Simulation summary

orthorhombic CdHgZn₂S₄ (space group Aem2, no. 39) by PBEsol+D3(BJ) => conduction-band effective mass 0.10 m0
tetragonal Ti₂Mn₂Co₂GaAl (space group P4̄m2, no. 115) by DFT-LDA => B_0 214 GPa
Ca3In2O6 (space group I4/mmm), on the lattice of Sr3In2O6 by HSE06 hybrid DFT => calculated minimum direct band gap 3.179 eV, median of the optical transition energies 8.878 eV
CaCoS2O8 (space group C2/m), -0.5% uniaxial strain along [100] by BEEF-vdW => net spin moment 0.2 μB per atom
tetragonal Ba₂La₂O₅ (space group P4/mmm, no. 123) by HSE06 hybrid DFT => crystallographic density D_x 5.709 g/cm^3, average nearest-neighbor distance 2.468 Å, unit cell dimension a 4.607 Å, unit-cell edge length c 8.670 Å, ⟨d_NN⟩ (La site, 5-fold coordination) 2.317 Å
tetragonal Ag₄SnSb (space group P4mm, no. 99) by r2SCAN meta-GGA => C33 131.9 GPa, C44 7.32 GPa, Poisson's ratio (Hill) 0.409
rhombohedral NaYIn₂I₆ (space group R3, no. 146) by DFT (PBEsol) => Debye characteristic temperature from elastic data 87.04 K
hexagonal Sn₄C₂TeSe (space group P6̄m2, no. 187) by r2SCAN+SOC => density of states within about 0.2 eV of the Fermi energy 0.386 states/eV per atom
rhombohedral In₂Ga₅PSb₆ (space group R3m, no. 160), on the lattice of In2Ga5PAs6 by DFT-LDA => density of states within about 0.4 eV of the Fermi energy 0.070 states/eV per atom
Mg2Cd2SSe3 (space group P3m1) by HSE06 hybrid DFT => average volume per atom 27 A^3/atom
tetragonal C₂CdN₂ (space group P4₂/mnm, no. 136) by rVV10 => average volume per atom 19 A^3/atom
monoclinic V₈CrFe₃ (space group C2/m, no. 12) by PBEsol+DMFT => maximum PM-phase persistent d-shell moment 0.538 μ_B, max. instantaneous d moment 1.995 μ_B, quasiparticle mass enhancement factor m*/m_b 1.440